Calculated properties

Within DFT (r2SCAN), NiSi2Tc (P2_1) is found to have a density ρ of 7.17 g/cm³, an E_hull (compound itself excluded from the hull) of 109 meV per atom, an E_coh of 5.50 eV atom⁻¹ and a total density of states (TDOS) at E_F of 0.41 per eV per atom.